Simulation summary

r2SCAN with HSE06's shift run on amorphous Zn-Sn-Si-O (cation ratio Zn:Sn:Si = 57:25:18) (remark: a learned potential made the glass) finished: RI at 633 nm = 1.915